Simulation summary

ZrGeSi2O8 (space group No. 10) by MACE-MPA-0+D3(BJ) (machine-learned potential) => lowest zone-center optical phonon frequency (negative if imaginary) 150.5 1/cm
MgAl3B8 (space group Pmmm), +1.2% biaxial strain in the (001) plane by DFT (PBEsol) => lowest zone-center optical phonon frequency (negative if imaginary) 210.8 1/cm
HfTa3Si4 (space group No. 25) by PET-MAD-S 1.6 (machine-learned potential) (remark: doubtful: it relaxed to a cell whose proportions differ from the given one's by over 8%) => lowest zone-center optical phonon frequency (negative if imaginary) -80.23 1/cm
ordered Si0.5Ge0.5 (space group No. 51), (001) plane strained biaxially by +0.5% by GFN1-xTB (tight binding) => lowest zone-center optical phonon frequency (negative if imaginary) 84.13 1/cm